Relaxed structures from a DFT study of interstitial Pd in InAl7N8 (Cm)

They can include metastable forms and reference structures, such as a clean host or a free molecule. Learned potentials proposed many of the starting structures, and made any amorphous part.

A periodic cell (Al28In4N32Pd, charge +2, atomic moments summing to 1.7 μB), relaxed in r2SCAN:
65
Lattice="-5.0701 6.3149 5.4776 5.0701 6.3149 -5.4776 -5.1002 6.3149 -5.4806" pbc="T T T"
Al -0.123 11.139 -8.09
N -0.717 9.47 -7.419
Al -2.623 9.472 -7.26
Al -2.532 12.671 -7.264
Al -2.563 15.785 -7.319
N -0.617 12.686 -7.237
N 1.925 6.353 -5.453
N 2.119 9.472 -5.45
In -5.062 12.645 -5.469
N -2.96 6.299 -5.443
Al 0.006 6.345 -5.418
Al -5.108 9.471 -5.413
N -3.16 9.472 -5.426
In 0.02 9.472 -5.445
N -2.961 12.644 -5.443
Al 0.006 12.598 -5.419
N -2.646 15.786 -5.43
N -0.669 7.785 -4.461
Al -2.54 7.891 -4.531
Al 2.556 7.908 -4.506
N -5.744 7.986 -4.465
N -5.745 10.955 -4.465
Al -2.541 11.052 -4.531
N -0.669 11.158 -4.461
Al -2.341 14.124 -4.513
N -5.867 14.266 -4.415
N -5.867 17.306 -4.415
Pd -4.266 15.786 -4.061
N -3.173 4.719 -2.717
Al -5.101 7.902 -2.734
N -3.207 7.874 -2.736
Al -0.024 7.879 -2.718
N 1.893 7.892 -2.697
Al -5.101 11.04 -2.735
N -3.208 11.069 -2.736
Al -0.024 11.063 -2.719
N -3.173 14.224 -2.716
Al 0.016 4.76 -2.643
N 1.913 4.768 -2.635
Al -5.193 14.117 -2.613
N -5.734 9.471 -1.987
Al -2.633 9.471 -1.97
N -0.714 6.327 -1.931
N -0.701 9.471 -1.888
N -0.715 12.615 -1.931
Al -2.459 3.157 -1.769
N -0.562 3.156 -1.786
Al -2.588 6.332 -1.811
Al -7.602 12.587 -1.787
N -5.687 12.571 -1.758
Al -2.589 12.61 -1.811
Al -0.962 9.471 -0.077
N -3.146 6.274 0.024
In -5.117 9.471 -0.009
N -2.883 9.471 -0.002
In -10.133 12.612 0.009
Al -2.515 4.721 0.973
Al -2.683 7.807 1.028
Al -7.412 11.134 0.964
Al -2.683 11.135 1.028
N -5.559 7.749 1.065
N -5.56 11.193 1.065
N -3.177 4.735 2.782
Al -5.054 7.868 2.835
N -3.157 7.86 2.843

A periodic cell (Al28In4N32Pd, charge +4), relaxed in r2SCAN with forces of up to 0.16 eV/Å left:
65
Lattice="-5.0701 6.3149 5.4776 5.0701 6.3149 -5.4776 -5.1002 6.3149 -5.4806" pbc="T T T"
Al -0.154 11.245 -8.056
N -0.651 9.471 -7.504
Al -2.633 9.47 -7.286
Al -2.543 12.69 -7.26
Al -2.649 15.786 -7.289
N -0.627 12.738 -7.207
In -5.052 6.33 -5.494
In 0.037 9.471 -5.451
In -5.05 12.611 -5.493
N -2.967 6.302 -5.447
Al 0.011 6.316 -5.401
N 1.949 6.334 -5.448
Al -5.092 9.471 -5.416
N -3.132 9.472 -5.45
N 2.125 9.472 -5.447
N -2.965 12.642 -5.447
N -2.898 15.785 -5.326
N -0.663 7.781 -4.494
Al -2.536 7.89 -4.545
Al 2.556 7.911 -4.493
N -5.743 7.99 -4.456
N -5.742 10.952 -4.457
Al -2.536 11.053 -4.544
N -0.663 11.162 -4.492
Al -2.364 14.124 -4.527
N -5.745 14.316 -4.427
N -5.747 17.257 -4.426
Pd -4.362 15.789 -3.8
N -3.212 4.665 -2.755
Al -0.026 7.868 -2.75
N -3.216 14.279 -2.755
Al 0.03 4.75 -2.663
N 1.948 4.772 -2.653
Al -5.123 7.936 -2.721
N -3.221 7.883 -2.743
N 1.877 7.889 -2.692
Al -5.124 11.007 -2.72
N -3.221 11.06 -2.742
Al -0.027 11.073 -2.747
Al -5.222 14.012 -2.578
N -0.729 6.312 -1.952
Al -2.607 9.472 -1.988
N -0.732 12.63 -1.951
N -5.811 9.471 -1.929
N -0.683 9.47 -1.931
N -0.537 3.157 -1.787
Al -2.593 6.363 -1.807
Al -7.615 12.567 -1.782
Al -2.594 12.579 -1.804
Al -2.414 3.156 -1.735
N -5.699 12.52 -1.73
Al -0.895 9.472 -0.139
N -3.119 6.294 0.028
In -5.048 9.47 -0.005
N -2.822 9.47 -0.006
Al -5.058 6.311 0.077
Al -7.435 11.134 0.948
Al -2.513 4.717 0.985
Al -2.641 7.827 1.024
Al -2.642 11.115 1.022
N -5.589 7.778 1.059
N -5.59 11.163 1.058
N -3.194 4.738 2.785
Al -5.042 7.877 2.817
N -3.125 7.855 2.824

A periodic cell (Al28In4N32Pd), relaxed in r2SCAN with forces of up to 0.29 eV/Å left:
65
Lattice="-5.0701 6.3149 5.4776 5.0701 6.3149 -5.4776 -5.1002 6.3149 -5.4806" pbc="T T T"
Al -0.072 11.035 -8.152
N -0.747 9.468 -7.385
Al -2.63 9.472 -7.255
N -0.617 12.635 -7.272
Al -2.531 12.654 -7.271
N -2.938 6.325 -5.458
Al -0.018 6.362 -5.454
N 1.892 6.353 -5.456
In 0.01 9.466 -5.45
N 2.112 9.462 -5.451
Al -5.131 9.461 -5.421
N -3.182 9.478 -5.416
N -2.965 12.649 -5.443
Al -0.031 12.58 -5.435
In -5.075 12.703 -5.447
In -5.058 18.825 -5.443
Pd -4.2 16.02 -4.629
N -0.678 7.787 -4.459
Al -2.547 7.897 -4.531
Al 2.549 7.889 -4.524
N -5.748 7.95 -4.498
N -5.758 10.962 -4.496
Al -2.555 11.061 -4.529
N -0.686 11.145 -4.456
Al -2.389 14.164 -4.493
N -5.995 14.241 -4.403
N -6.001 17.285 -4.368
Al -5.105 7.863 -2.763
Al -5.106 11.078 -2.765
N -3.143 4.742 -2.665
N -3.222 7.853 -2.75
Al -0.044 7.888 -2.717
N 1.891 7.892 -2.707
Al -0.049 11.044 -2.708
N -3.223 11.089 -2.749
Al -5.132 14.243 -2.73
N -3.166 14.215 -2.699
Al -0.02 4.767 -2.63
N 1.862 4.763 -2.608
N -5.671 9.471 -2.064
Al -2.706 9.471 -1.985
N -0.723 6.345 -1.914
Al -7.575 9.467 -1.871
N -0.796 9.46 -1.93
N -0.725 12.589 -1.905
Al -2.501 3.157 -1.801
N -0.593 3.151 -1.788
Al -2.603 6.322 -1.793
Al -7.586 12.613 -1.804
N -5.674 12.632 -1.812
Al -2.608 12.628 -1.805
Al -1.045 9.424 -0.08
N -3.194 6.26 0.028
N -7.474 9.441 -0.028
In -5.188 9.457 -0.021
N -2.954 9.46 -0.019
Al -2.53 4.722 0.957
Al -2.754 7.786 1.044
Al -7.422 11.136 0.976
Al -2.755 11.13 1.038
N -5.569 7.713 1.082
N -5.55 11.221 1.066
N -3.179 4.732 2.777
Al -5.089 7.851 2.853
N -3.207 7.868 2.866

A periodic cell (Al28In4N32Pd, charge +1, atomic moments summing to 0.8 μB), relaxed in r2SCAN with forces of up to 0.20 eV/Å left:
65
Lattice="-5.0701 6.3149 5.4776 5.0701 6.3149 -5.4776 -5.1002 6.3149 -5.4806" pbc="T T T"
Al -0.11 11.054 -8.123
N -0.744 9.467 -7.388
Al -2.625 9.467 -7.252
N -0.617 12.647 -7.258
Al -2.534 12.658 -7.263
N -2.947 6.296 -5.456
Al -0.002 6.367 -5.463
N 1.903 6.357 -5.458
N 2.107 9.467 -5.458
In -5.081 12.676 -5.465
Al -5.13 9.465 -5.423
N -3.183 9.47 -5.419
In 0.005 9.463 -5.444
Al -0.018 12.581 -5.427
N -2.973 12.654 -5.44
In -5.074 18.864 -5.439
Pd -4.251 16.055 -4.587
N -0.685 7.777 -4.465
Al -2.555 7.889 -4.538
Al 2.542 7.897 -4.52
N -5.756 7.965 -4.487
N -5.76 10.962 -4.488
Al -2.557 11.058 -4.534
N -0.686 11.147 -4.459
Al -2.379 14.139 -4.471
N -5.903 14.299 -4.436
N -6.001 17.293 -4.368
Al -5.114 7.872 -2.756
N -3.229 7.85 -2.754
Al -5.108 11.074 -2.759
N -3.169 4.715 -2.725
Al -0.049 7.878 -2.723
N 1.883 7.891 -2.699
Al -0.044 11.049 -2.717
N -3.223 11.086 -2.748
Al -5.123 14.232 -2.706
N -3.17 14.212 -2.704
Al -0.005 4.758 -2.627
N 1.873 4.761 -2.602
N -5.694 9.474 -2.039
Al -2.707 9.468 -2.004
N -0.736 6.33 -1.929
Al -7.592 9.461 -1.86
N -0.78 9.462 -1.925
N -0.717 12.591 -1.906
Al -2.499 3.141 -1.803
N -0.59 3.148 -1.793
Al -2.613 6.315 -1.813
Al -7.587 12.604 -1.806
N -5.676 12.63 -1.815
Al -2.601 12.626 -1.808
Al -1.088 9.466 -0.107
N -3.169 6.265 0.022
N -7.534 9.434 0.02
In -5.179 9.437 -0.018
N -2.957 9.458 -0.023
Al -2.53 4.715 0.962
Al -2.715 7.796 1.034
Al -7.359 11.147 0.976
Al -2.78 11.135 1.044
N -5.569 7.711 1.085
N -5.509 11.209 1.054
N -3.181 4.725 2.782
Al -5.074 7.85 2.849
N -3.183 7.863 2.848

A periodic cell (Al28In4N32Pd, charge +3, atomic moments summing to 0.9 μB), relaxed in r2SCAN with forces of up to 0.15 eV/Å left:
65
Lattice="-5.0701 6.3149 5.4776 5.0701 6.3149 -5.4776 -5.1002 6.3149 -5.4806" pbc="T T T"
Al -0.128 11.241 -8.102
N -0.636 9.471 -7.535
Al -2.618 9.471 -7.302
Al -2.542 12.681 -7.259
Al -2.635 15.785 -7.283
N -0.628 12.724 -7.219
In -5.058 6.329 -5.489
N -3.129 9.471 -5.459
In 0.032 9.472 -5.477
In -5.058 12.617 -5.493
N -2.963 6.302 -5.444
Al 0.006 6.329 -5.411
N 1.93 6.349 -5.449
Al -5.095 9.473 -5.421
N 2.122 9.472 -5.448
N -2.964 12.639 -5.441
N -2.851 15.783 -5.331
N -0.664 7.791 -4.486
Al -2.537 7.894 -4.541
Al 2.555 7.913 -4.495
N -5.742 8 -4.457
N -5.74 10.948 -4.458
Al -2.537 11.048 -4.539
N -0.663 11.152 -4.486
Al -2.365 14.113 -4.497
N -5.808 14.272 -4.436
N -5.834 17.322 -4.434
Pd -4.329 15.788 -3.86
N -3.18 4.713 -2.724
Al 0.019 4.754 -2.658
Al -5.119 7.933 -2.721
N -3.217 7.884 -2.739
Al -0.027 7.877 -2.737
N 1.881 7.891 -2.689
Al -5.118 11.01 -2.72
N -3.215 11.053 -2.737
Al -0.024 11.064 -2.737
N -3.169 14.211 -2.708
N 1.927 4.771 -2.649
Al -5.18 14.017 -2.618
N -0.722 6.321 -1.951
Al -2.608 9.469 -1.972
N -5.801 9.471 -1.931
N -0.682 9.471 -1.899
N -0.715 12.618 -1.949
N -0.547 3.155 -1.789
Al -2.59 6.348 -1.808
Al -7.611 12.577 -1.785
Al -2.584 12.588 -1.803
Al -2.433 3.149 -1.749
N -5.698 12.535 -1.743
Al -0.914 9.484 -0.091
N -3.135 6.282 0.028
In -5.061 9.47 0.001
N -2.846 9.472 0
Al -5.063 6.299 0.068
Al -2.513 4.715 0.982
Al -2.644 7.81 1.019
Al -7.432 11.14 0.97
Al -2.657 11.139 1.021
N -5.586 7.767 1.058
N -5.585 11.174 1.056
N -3.187 4.735 2.788
Al -5.048 7.871 2.82
N -3.138 7.856 2.824

A periodic cell (Al28In4N32Pd, charge +3, atomic moments summing to 0.8 μB), relaxed in r2SCAN with forces of up to 0.18 eV/Å left:
65
Lattice="-5.0701 6.3149 5.4776 5.0701 6.3149 -5.4776 -5.1002 6.3149 -5.4806" pbc="T T T"
Al -0.167 11.156 -8.04
N -0.74 9.471 -7.385
Al -2.537 12.682 -7.266
Al -2.585 15.786 -7.321
Al -2.642 9.471 -7.247
N -0.619 12.705 -7.223
N 1.943 6.34 -5.454
N 2.123 9.471 -5.45
In -5.057 12.636 -5.475
N -2.964 6.298 -5.449
Al 0.011 6.328 -5.408
Al -5.106 9.471 -5.405
N -3.164 9.471 -5.419
In 0.025 9.471 -5.419
N -2.964 12.645 -5.449
N -2.715 15.787 -5.427
N -0.668 7.773 -4.47
Al -2.54 7.886 -4.536
Al 2.556 7.906 -4.502
N -5.747 7.98 -4.462
N -5.747 10.962 -4.462
Al -2.54 11.057 -4.537
N -0.668 11.169 -4.47
Al -2.351 14.139 -4.545
N -5.782 14.315 -4.416
N -5.779 17.255 -4.416
Pd -4.323 15.785 -3.908
N -3.204 4.67 -2.754
N -3.205 14.274 -2.756
Al 0.023 4.755 -2.654
Al -5.105 7.91 -2.733
N -3.211 7.871 -2.74
Al -0.024 7.87 -2.733
N 1.887 7.889 -2.701
Al -5.106 11.032 -2.733
N -3.211 11.072 -2.741
Al -0.025 11.073 -2.733
N 1.931 4.769 -2.645
Al -5.24 14.1 -2.562
N -5.75 9.471 -1.98
Al -2.624 9.472 -1.985
N -0.724 6.316 -1.938
N -0.693 9.471 -1.917
N -0.725 12.627 -1.938
Al -2.434 3.157 -1.752
N -0.547 3.157 -1.783
Al -2.594 6.34 -1.816
Al -7.608 12.576 -1.787
Al -2.595 12.603 -1.816
N -5.69 12.552 -1.745
Al -0.924 9.47 -0.122
N -3.128 6.288 0.024
In -5.089 9.471 -0.019
N -2.846 9.471 -0.008
In -10.127 12.621 0.001
Al -5.059 6.3 0.069
Al -7.422 11.119 0.934
Al -2.514 4.722 0.975
Al -2.662 7.827 1.026
Al -2.661 11.115 1.025
N -5.571 7.766 1.06
N -5.572 11.176 1.06
N -3.184 4.739 2.776
Al -5.047 7.873 2.824
N -3.14 7.859 2.833

A periodic cell (Al28In4N32Pd, charge +3, atomic moments summing to 0.8 μB), relaxed in r2SCAN with forces of up to 0.19 eV/Å left:
65
Lattice="-5.0701 6.3149 5.4776 5.0701 6.3149 -5.4776 -5.1002 6.3149 -5.4806" pbc="T T T"
Al -0.046 11.017 -8.237
N -0.691 9.457 -7.482
Al 2.439 9.461 -7.488
Al -2.596 9.461 -7.349
Al -2.548 12.563 -7.288
Al -2.647 15.775 -7.276
N -0.629 12.537 -7.248
N -2.97 6.318 -5.477
N -2.728 9.465 -5.45
In -0.026 9.466 -5.523
N 2.215 9.459 -5.51
In -5.065 12.611 -5.507
N -2.972 12.603 -5.472
Al 0.003 6.284 -5.438
Al -5.115 15.771 -5.435
N -3.171 15.776 -5.448
Al -2.353 7.812 -4.577
Al -2.361 11.112 -4.56
Al -2.549 14.192 -4.561
Al 2.392 7.809 -4.477
N -5.754 14.28 -4.49
N -5.755 17.259 -4.489
N -0.504 7.755 -4.448
N -5.813 7.969 -4.439
N -5.769 10.917 -4.45
N -0.511 11.168 -4.443
Pd -4.331 9.447 -3.938
N -3.222 4.745 -2.769
Al -0.035 4.748 -2.758
N -3.215 7.957 -2.796
N -3.205 10.991 -2.767
Al -5.113 14.212 -2.76
N -3.218 14.177 -2.765
N 1.876 4.728 -2.728
N 1.919 7.846 -2.667
Al 0.014 7.864 -2.682
Al 0.016 11.06 -2.681
Al -5.261 7.77 -2.594
Al -5.227 11.149 -2.589
N -0.739 6.305 -1.967
N -0.728 12.621 -1.964
N -0.7 3.145 -1.943
N -5.812 9.461 -1.943
Al -2.608 6.276 -1.846
Al -2.444 9.472 -1.78
N -0.557 9.461 -1.812
Al -2.599 12.645 -1.839
Al -7.614 12.668 -1.817
N -5.698 12.693 -1.774
Al -0.934 3.127 -0.147
Al -5.067 6.318 0.042
N -3.132 6.326 -0.005
In -5.054 9.459 0.026
N -2.955 9.457 0
In -10.136 12.62 -0.025
N -3.139 12.588 -0.002
Al -2.521 7.894 0.949
Al -7.618 11.044 0.913
Al -2.523 11.024 0.948
Al -2.664 4.786 0.997
N -5.746 7.763 0.981
N -5.746 11.155 0.981
Al -5.102 7.859 2.719
N -3.191 7.877 2.75
N -3.145 4.757 2.802

A periodic cell (Al28In4N32Pd, charge +1, atomic moments summing to 0.8 μB), relaxed in r2SCAN with forces of up to 0.31 eV/Å left:
65
Lattice="-5.0701 6.3149 5.4776 5.0701 6.3149 -5.4776 -5.1002 6.3149 -5.4806" pbc="T T T"
Al -0.056 11.044 -8.169
N -0.782 9.491 -7.455
Al -2.656 9.499 -7.34
Al -2.537 12.634 -7.347
N -0.62 12.648 -7.314
Al -2.629 15.778 -7.326
In 4.964 6.335 -5.489
N -3.192 9.514 -5.496
In -0.013 9.453 -5.508
N 2.126 9.477 -5.461
N -2.988 12.62 -5.515
Al -0.05 12.637 -5.464
N -3.224 15.717 -5.493
N 2.608 6.324 -5.443
Al -2.554 11.059 -4.572
Al -2.551 14.177 -4.577
N -0.821 7.796 -4.454
Al 2.692 7.949 -4.488
Al -2.724 7.994 -4.488
N -5.757 10.969 -4.486
N -0.681 11.149 -4.514
N -5.791 14.317 -4.527
N -5.628 17.203 -4.461
N -5.601 8.086 -4.437
N 1.869 4.766 -2.767
Al -0.03 7.857 -2.761
N 1.897 7.88 -2.754
Al 0.011 11.014 -2.797
Al -5.191 14.271 -2.799
Al -0.057 4.755 -2.75
Al -5.096 7.942 -2.679
N -3.204 7.924 -2.671
N -3.173 11.04 -2.748
Al -5.125 11.057 -2.743
N -3.182 14.193 -2.726
N -3.242 4.697 -2.641
N -0.526 12.62 -2.063
N -0.734 6.312 -1.984
N -5.815 9.509 -1.953
Al -7.794 12.648 -1.967
N -0.59 9.466 -1.861
N -5.897 12.646 -1.924
Al -2.363 12.557 -1.943
Al -2.499 3.147 -1.807
N -0.591 3.158 -1.825
Al -2.617 6.314 -1.823
Al -2.501 9.485 -1.834
Pd -4.251 13.255 -0.666
Al -0.012 3.213 0.009
N -3.172 6.323 0.017
In 0.008 6.32 -0.039
Al -0.037 9.436 -0.023
In -5.069 9.528 -0.01
N -2.962 9.512 -0.007
N -8.054 12.608 -0.003
Al -6.205 12.514 0.085
Al -2.527 4.749 0.926
Al -2.559 7.91 0.907
N -5.753 7.803 0.961
Al -7.855 10.893 1.03
Al -2.426 11.028 0.967
N -5.974 11.037 1.078
N -3.184 4.713 2.714
Al -5.088 7.927 2.687
N -3.209 7.936 2.7

A periodic cell (Al28In4N32Pd), relaxed in r2SCAN with forces of up to 0.27 eV/Å left:
65
Lattice="-5.0701 6.3149 5.4776 5.0701 6.3149 -5.4776 -5.1002 6.3149 -5.4806" pbc="T T T"
Al -0.054 11.025 -8.131
N -0.755 9.446 -7.429
Al -2.636 9.479 -7.335
Al -2.551 12.638 -7.348
N -0.645 12.632 -7.311
Al -2.646 15.792 -7.342
N -2.959 6.333 -5.463
In 0.003 9.358 -5.488
N 2.112 9.439 -5.476
N -3.227 9.545 -5.518
In -5.084 12.636 -5.485
N -2.978 12.647 -5.517
Al -0.041 12.648 -5.471
N -3.222 15.747 -5.519
N 2.61 6.322 -5.442
Al -1.09 6.365 -5.156
Al -2.52 11.067 -4.606
Al -2.523 14.229 -4.604
Al 2.663 7.925 -4.514
N -5.788 10.946 -4.523
N -0.65 11.141 -4.547
N -5.777 14.32 -4.508
N -5.596 8.062 -4.445
Al -2.832 8.062 -4.442
N -5.591 17.205 -4.431
N -0.966 7.951 -4.309
N 1.881 4.757 -2.759
N 1.871 7.883 -2.765
Al -5.142 11.022 -2.788
N -3.139 11.038 -2.804
Al -0.01 11.034 -2.806
Al -5.124 14.222 -2.767
N -3.153 14.256 -2.802
Al -0.052 4.757 -2.707
Al -5.133 7.92 -2.662
Al -0.057 7.905 -2.706
N -3.251 4.72 -2.62
N -3.259 7.935 -2.618
N -0.554 12.648 -2.091
N -0.727 6.331 -1.955
N -5.841 9.489 -1.967
Al -7.743 12.636 -1.952
N -5.888 12.63 -2.044
Al -2.401 12.68 -1.997
Al -2.508 3.151 -1.833
N -0.6 3.151 -1.825
Al -2.622 6.327 -1.806
Al -2.505 9.504 -1.827
N -0.596 9.506 -1.815
Pd -4.298 12.331 -0.727
Al -0.035 3.202 -0.012
N -3.167 6.321 0.025
Al -0.031 9.441 0.003
N -2.945 9.505 0.007
In -5.072 9.634 -0.021
In -0.11 12.63 -0.045
Al -2.558 4.733 0.917
N -5.72 7.845 0.927
Al -2.547 7.905 0.92
Al -7.886 10.922 1.029
Al -2.398 11.029 0.97
N -6.03 11.062 1.17
N -3.205 4.717 2.708
Al -5.072 7.941 2.666
N -3.198 7.929 2.709

A periodic cell (Al56In8N64Pd), relaxed in r2SCAN:
129
Lattice="-10.1702 -6.3149 -0.003 10.1702 -6.3149 0.003 0.0301 -6.3149 10.9582" pbc="T T T"
N -2.977 -9.482 0.007
Al -0.029 -9.482 0.04
N 1.937 -9.461 0.03
N -8.003 -6.27 0.008
Al -5.092 -6.303 0.01
In 0.019 -6.273 0.018
N 2.133 -6.313 0.023
Al 5.073 -6.319 0.023
N 6.994 -6.31 0.006
In 0.045 -0.088 0.031
Al -2.536 -11.046 0.95
Al -2.545 -7.914 0.948
Pd 0.898 -2.905 0.853
N -0.644 -10.974 1.001
Al 2.558 -11.024 0.965
N -0.655 -8.001 1.003
Al 2.546 -7.891 0.962
Al -7.431 -7.796 0.962
N 4.444 -7.79 1.016
Al 7.474 -7.813 1.023
N -5.713 -4.833 1.015
Al -2.697 -4.845 1.021
Al 2.694 -4.777 0.974
N -5.59 -7.717 1.054
N 4.556 -4.912 1.066
N -0.861 -4.699 1.056
N -0.872 -1.655 1.101
Al -0.01 -7.902 2.749
Al -0.025 -4.696 2.745
Al -0.027 -14.218 2.808
Al -5.048 -11.078 2.787
N -3.139 -11.072 2.78
Al 5.039 -11.062 2.79
Al -0.005 -11.036 2.75
N 1.917 -11.025 2.77
N -8.223 -7.875 2.813
Al -5.043 -7.861 2.789
N -3.136 -7.871 2.781
N 1.91 -7.906 2.767
Al 5.029 -7.871 2.789
N 6.927 -7.872 2.815
N -3.234 -4.756 2.812
N 1.92 -4.725 2.777
N -0.689 -9.471 3.519
N -5.794 -6.312 3.542
N 4.362 -6.306 3.544
N -0.739 -3.156 3.559
Al -2.488 -12.629 3.667
N -0.57 -12.623 3.683
Al 2.496 -12.61 3.685
Al -7.559 -9.463 3.659
N -5.633 -9.47 3.666
Al -2.571 -9.472 3.657
Al 2.574 -9.464 3.67
N 4.486 -9.468 3.683
Al 7.546 -9.471 3.679
Al -2.477 -6.312 3.666
N -0.563 -6.303 3.666
Al 2.478 -6.311 3.671
In -5.067 -12.631 5.479
N -2.957 -12.642 5.483
Al -0.004 -12.628 5.525
N 1.937 -12.614 5.526
In -10.149 -9.48 5.494
N -8.044 -9.471 5.488
Al -5.1 -9.47 5.513
N -3.142 -9.472 5.506
In 0.016 -9.472 5.481
N 2.125 -9.469 5.499
Al 5.064 -9.471 5.53
N 7.018 -9.474 5.525
In -5.059 -6.312 5.483
N -2.95 -6.305 5.482
Al -0.007 -6.313 5.516
N 1.934 -6.318 5.518
Al -2.511 -14.21 6.434
Al 2.544 -14.203 6.434
Al -2.528 -11.067 6.408
Al 7.658 -11.052 6.441
Al -7.626 -11.05 6.429
Al 2.557 -11.043 6.449
Al -2.523 -7.878 6.41
Al 2.555 -7.893 6.446
N -0.636 -14.094 6.501
N -0.655 -11.169 6.484
N -5.752 -10.937 6.473
N 4.436 -10.946 6.493
N -5.752 -8.003 6.475
N 4.433 -7.997 6.492
N -0.649 -7.774 6.488
N -0.639 -4.858 6.509
Al -5.036 -14.218 8.211
N -3.132 -14.219 8.233
Al 0.001 -14.187 8.249
Al 5.04 -14.197 8.213
N -8.25 -11.071 8.244
Al -5.129 -11.059 8.207
N -3.231 -11.08 8.19
Al -0.013 -11.059 8.227
Al 5.134 -11.043 8.217
N 7.039 -11.05 8.241
N -3.229 -7.868 8.193
Al -0.01 -7.897 8.237
N 1.92 -14.181 8.252
Al 10.172 -11.083 8.259
N 1.907 -11.043 8.254
N 1.913 -7.897 8.256
Al -2.658 -9.475 8.939
N 4.514 -9.472 8.922
N -0.689 -12.615 9.016
N -5.777 -9.471 8.98
N -0.77 -9.484 8.999
N -0.682 -6.342 9.033
Al -2.485 -15.791 9.142
N -0.555 -15.791 9.148
Al 2.488 -15.784 9.131
Al -7.568 -12.639 9.13
N -5.651 -12.64 9.131
Al -2.577 -12.634 9.119
Al 2.594 -12.606 9.143
N 4.513 -12.617 9.142
Al 7.599 -12.635 9.131
Al 2.625 -9.473 9.102
Al -0.996 -9.519 10.848
In 5.087 -15.783 10.935
N -2.913 -9.484 10.914
N 2.705 -9.502 10.935
N -3.148 -12.653 10.952
In 5.06 -9.481 10.955

A periodic cell (Al56In8N64Pd), relaxed in r2SCAN:
129
Lattice="-10.1702 -6.3149 -0.003 10.1702 -6.3149 0.003 0.0301 -6.3149 10.9582" pbc="T T T"
N -2.938 -9.485 0.005
Al -0.015 -9.481 0.014
In 5.121 -9.355 0.01
N -8.045 -6.306 0.003
Al -5.095 -6.303 0.033
N -3.127 -6.317 0.022
N 2.174 -6.3 0.049
N 7.7 -6.313 0.043
In 10.138 -6.317 0.011
N -2.919 -3.16 0.004
In 5.118 -3.229 0.022
Al -0.016 -3.146 0.013
Al 4.058 -6.265 0.337
Al 2.571 -11.061 0.947
Al -7.604 -7.864 0.946
Al -2.528 -7.898 0.946
Al -2.524 -4.736 0.948
Al -2.42 -11.034 0.971
N -0.625 -8.006 1.012
Al 7.763 -7.916 0.979
N -5.715 -7.791 0.994
N -5.709 -4.805 0.986
N -0.618 -4.624 1.015
N -0.551 -10.89 1.05
Al 2.361 -8.034 1.058
Al 2.349 -4.564 1.067
N -0.54 -1.742 1.057
N 4.19 -7.888 1.189
N 4.191 -4.682 1.187
N -3.185 -11.069 2.739
Al -5.081 -7.875 2.744
N 6.989 -7.872 2.745
Al -5.079 -4.738 2.739
Al -5.1 -11.051 2.799
Al 0.044 -11.025 2.772
N 1.955 -11.026 2.776
Al -10.123 -7.916 2.775
N -8.213 -7.909 2.777
N -3.161 -7.88 2.752
Al -0.059 -7.916 2.793
N 1.833 -7.922 2.849
Al 5.072 -7.877 2.8
N -3.159 -4.746 2.752
Al -0.059 -4.71 2.796
N 1.833 -4.697 2.855
N -0.719 -9.49 3.534
N -5.758 -6.306 3.511
N 4.367 -6.307 3.548
N -0.72 -3.136 3.536
Al -2.478 -12.628 3.63
Al -2.599 -9.484 3.644
Al 7.57 -9.457 3.649
Al -2.503 -6.312 3.646
N -0.548 -12.627 3.659
Al 2.53 -12.624 3.66
Al -7.55 -9.458 3.683
N -5.635 -9.456 3.691
Al 2.62 -9.477 3.683
N 4.536 -9.475 3.695
N -0.594 -6.313 3.673
Al 2.471 -6.311 3.682
In -5.045 -12.633 5.49
N -2.938 -12.628 5.466
Al 0.003 -12.627 5.511
N 1.962 -12.627 5.509
In -10.129 -9.46 5.467
N -8.023 -9.469 5.497
Al -5.064 -9.473 5.515
N -3.124 -9.477 5.49
In 0.045 -9.483 5.468
N 2.152 -9.476 5.5
Al 5.103 -9.475 5.526
N 7.044 -9.462 5.494
In -5.048 -6.312 5.475
N -2.937 -6.311 5.471
Al 0.013 -6.312 5.514
N 1.963 -6.314 5.526
Al -2.516 -14.202 6.423
Al 2.58 -14.211 6.432
Al -2.514 -11.052 6.422
Al -7.571 -11.045 6.432
Al 2.587 -11.047 6.436
Al 7.68 -11.037 6.397
Al -2.483 -7.898 6.392
Al 2.597 -7.898 6.437
N -0.642 -14.089 6.483
N -0.641 -11.165 6.484
N -5.697 -10.936 6.495
N 4.463 -10.932 6.487
N -5.716 -8.017 6.461
N 4.471 -8.012 6.505
N -0.607 -7.788 6.472
N -0.614 -4.838 6.475
N -3.141 -14.223 8.24
Al -0.011 -14.206 8.22
N 1.886 -14.218 8.226
N -8.186 -11.054 8.229
Al -0.006 -11.052 8.22
Al 5.12 -11.054 8.228
Al -10.077 -11.04 8.195
Al -5.06 -11.037 8.245
N -3.141 -11.032 8.238
N 1.893 -11.047 8.228
N 7.068 -11.019 8.192
Al -5.069 -7.932 8.192
N -3.088 -7.906 8.182
Al 0.088 -7.897 8.199
N 1.986 -7.893 8.236
Al 5.111 -7.922 8.253
N 4.335 -12.641 8.941
N -0.488 -6.309 8.92
N -0.668 -12.628 8.998
Al 2.5 -12.635 9.038
Al 7.846 -12.585 9.001
N -5.757 -9.476 9.003
N 4.427 -9.499 9.02
Al -2.461 -15.794 9.118
N -0.546 -15.795 9.132
Al 2.533 -15.785 9.125
Al -7.547 -12.629 9.137
N -5.618 -12.635 9.142
Al -2.573 -12.627 9.126
Al -2.455 -9.457 9.114
N -0.54 -9.462 9.129
Al 2.537 -9.479 9.128
Pd 5.921 -12.994 10.232
N 1.936 -15.816 10.958
In 0.02 -12.629 10.953
N 1.935 -9.424 10.956
